Simulation summary

| crystal | space group | functional | result |
|---|---|---|---|
| La3Cu2In | P4/mmm | r²SCAN | reflectance (λ = 450 nm) 54 %; reflectance (λ = 550 nm) 58 %; reflectance (λ = 633 nm) 53 %; reflectance (λ = 650 nm) 53 % |
| Hf3SnB | Cmcm | r²SCAN | ⟨ε2^inter⟩ (800–2500 nm) 18 |